First-principles data

- zinc-blende GaP (space group F-43m, no. 216), under biaxial strain of +1.6% in the (001) plane, other dimensions fixed: r2SCAN orientationally averaged effective hole mass (harmonic average) 0.214 m₀, E_strain 6.425 meV/atom, mean in-plane stress (negative in compression) 3.083 GPa [measured: unstrained GaP (F-43m): hole mass 0.5 m_e (298 K)]
- Ba4S3O (space group Pm-3m, no. 221): LDA orientationally averaged effective hole mass (harmonic average) 1.107 m₀, G_Hill 30.10 GPa, Young's modulus (Voigt–Reuss–Hill average) 76.13 GPa, Γ-point frequency of the computational cell's topmost phonon branch 202.1 cm-1, Poisson's ratio (Voigt–Reuss–Hill average) 0.265, longitudinal sound velocity v_l (polycrystalline) 4.447 km/s
- BeHgS2 (space group R3m, no. 160), under uniaxial strain of +3.6% in the [0001] direction: PBEsol orientationally averaged effective hole mass (harmonic average) 0.239 m₀, G_Hill 30.71 GPa, Young's modulus (Voigt–Reuss–Hill average) 79.64 GPa, C11 95.65 GPa, C12 38.26 GPa
- ordered GeS0.5Te0.5 (space group R3m, no. 160), biaxial ε_∥ = -0.75%, (0001) plane: rev-vdW-DF2 orientationally averaged effective hole mass (harmonic average) 0.223 m₀, G_Hill 27.62 GPa, Young's modulus (Voigt–Reuss–Hill average) 67.71 GPa, C11 103.1 GPa, C12 28.81 GPa
- rock-salt LiCl (space group Fm-3m), +3.6% biaxial strain in the (001) plane, other dimensions held: PBE (remark: doubtful) orientationally averaged effective hole mass (harmonic average) 1.234 m₀
- GaBP2 (space group P3m1, no. 156): PBE orientationally averaged effective hole mass (harmonic average) 0.325 m₀
- InB3N4 (space group P-43m, no. 215): GFN1-xTB (tight binding) orientationally averaged effective hole mass (harmonic average) 1.076 m₀, G_Hill 123.5 GPa, Young's modulus (Voigt–Reuss–Hill average) 318.0 GPa, C11 382.0 GPa, C12 182.8 GPa
- K2PdBr4 (space group P4/mmm): PBEsol (remark: doubtful) orientationally averaged effective hole mass (harmonic average) 3.335 m₀